An ordered monolayer of the carboxylic acid C11H5F17O2 (R-COOH → RCOO* + H*, R = 1H,1H,2H,2H-perfluorodecyl, H* on a surface anion) on uncoated beta-Ga2O3(010) was studied in rev-vdW-DF2 (remark: not checked against measurements; the uncoated surface has a lower, rebuilt form; a small difference, which magnifies errors), where its reaction energy per additional molecule as coverage goes from 1.46 to 2.91 nm⁻² (negative if favourable) equals -2.6 eV. Within r2SCAN+rVV10 on rev-vdW-DF2 geometries, an ordered monolayer of the alcohol C18H38O (R-OH → RO* + H*, R = octadecyl, H* on a surface anion) on unpassivated (110) face of rutile-structured TiO2 (remark: not checked against measurements; sensitive to the slab's thickness; a small difference, which magnifies errors; at one density or more, not every molecule is bonded to the surface; at one density or more, protons moved, so the layer isn't quite the equation's product) is found to have a reaction energy per additional molecule as coverage goes from 3.49 to 5.23 nm⁻² (negative if favourable) of -1.5 eV. An ordered monolayer of the sulfonic acid C4H10O3S (R-SO3H → RSO3* + ½ H2, R = butyl) on adsorbate-free Rh(111) surface was studied in BEEF-vdW on rev-vdW-DF2 geometries (remark: not checked against measurements; a small difference, which magnifies errors), where its reaction energy per additional molecule as coverage goes from 3.22 to 4.02 nm⁻² (negative if favourable) equals -1.1 eV and its reaction energy per additional molecule as coverage goes from 4.02 to 4.60 nm⁻² (negative if favourable) equals -0.2 eV.